{"compound": "GeS2Br6F6", "space_group": "P-1", "method": "r2SCAN+D4", "E_f [eV/atom]": -1.11}
{"compound": "C5H4OS2Br2", "space_group": "C2/c", "method": "r2SCAN+D4", "E_f [eV/atom]": -0.12}
{"compound": "BiRb3Br6", "space_group": "P21/c", "method": "r2SCAN+rVV10", "E_f [eV/atom]": -1.55}
{"compound": "Co2LiO4", "space_group": "Imma", "method": "r2SCAN+U", "E_f [eV/atom]": -1.25}
{"compound": "YCr4Al8", "space_group": "I4/mmm", "method": "DFT-r2SCAN", "E_f [eV/atom]": -0.31}
{"compound": "Ga2PdS4", "space_group": "C2/m", "method": "r2SCAN+rVV10", "E_f [eV/atom]": -0.64}
{"compound": "NbLi3Te4", "space_group": "P-43m", "method": "DFT-r2SCAN", "E_f [eV/atom]": -0.81}
{"compound": "TiLi4O4", "space_group": "Cmcm", "method": "DFT-HSE06", "E_f [eV/atom]": -2.49}
{"compound": "CuSmTeSe", "space_group": "P21/c", "method": "DFT-PBE", "E_f [eV/atom]": -1.10}
{"compound": "CaLu2Te4", "space_group": "R-3m", "method": "DFT-PBE", "E_f [eV/atom]": -1.37}
{"compound": "Lu6Sr4O13", "space_group": "P21/m", "method": "r2SCANh", "E_f [eV/atom]": -3.54}
{"compound": "Ti2N2BrCl", "space_group": "Pc", "method": "r2SCAN+rVV10", "E_f [eV/atom]": -1.60}